Calculated properties

- gas-phase reaction CH3CH2NHCH3 → CH3NHCH2 + CH3: a collision-limit estimate on CCSD(T)//PBE0-D3(BJ) with Lindemann falloff (remark: not checked against measurements) log10 of an upper bound on the rate constant in s⁻¹ (300 °C, in 100 Pa of N2) -12.1
- gas-phase reaction Pt(CH3)2(CO)2 → Pt(CH3)(CO)2 + CH3: a collision-limit estimate on CCSD(T)//PBE0-D3(BJ) with Lindemann falloff (remark: not checked against measurements) log10 of an upper bound on the rate constant in s⁻¹ (300 °C, in 100 Pa of N2) -6.9
- gas-phase reaction (CH3)2NNH2 → N(CH3)2 + NH2: a collision-limit estimate on PBE0-D3(BJ) with Lindemann falloff (remark: not checked against measurements) log10 of an upper bound on the rate constant in s⁻¹ (300 °C, in 100 Pa of N2) -4.2
- gas-phase reaction Al(CH3CH(CH2)CH3)2(CH2CHCH2) → Al(CH3CH(CH2)CH3)(CH2CHCH2) + CH3CH(CH2)CH3: a collision-limit estimate on ωB97M-V//PBE0-D3(BJ) with Lindemann falloff (remark: not checked against measurements) log10 of an upper bound on the rate constant in s⁻¹ (300 °C, in 100 Pa of N2) -9.0
- gas-phase reaction CHCF → CCF + H: a collision-limit estimate on ωB97M(2)//PBE0-D3(BJ) with Lindemann falloff (remark: not checked against measurements) log10 of an upper bound on the rate constant in s⁻¹ (300 °C, in 100 Pa of N2) -37.6
- gas-phase reaction Rh(CH2CHCH2)(CO)2 → Rh(CO)2 + CH2CHCH2: a collision-limit estimate on PBE0-D3(BJ) with Lindemann falloff (remark: not checked against measurements) log10 of an upper bound on the rate constant in s⁻¹ (300 °C, in 100 Pa of N2) -8.3
- the gas-phase reaction iPr-dad → CH3CH(CH3)NCHCHN + CH3CHCH3, iPr-dad: 1,4-diisopropyl-1,4-diazabutadiene: a collision-limit estimate on ωB97M(2)//PBE0-D3(BJ) with Lindemann falloff (remark: not checked against measurements) log10 of an upper bound on the rate constant in s⁻¹ (300 °C, in 100 Pa of N2) -8.8
- gas-phase reaction Al(EtCp)(CH3)2 → Al(EtCp)(CH3) + CH3: a collision-limit estimate on r²SCAN-D4//PBE0-D3(BJ) with Lindemann falloff (remark: not checked against measurements) log10 of an upper bound on the rate constant in s⁻¹ (300 °C, in 100 Pa of N2) -8.7